In2MoO6 (P4_2/mnm, #136), (101)-oriented surface / r2SCAN meta-GGA / surface energy: 0.88 J/m2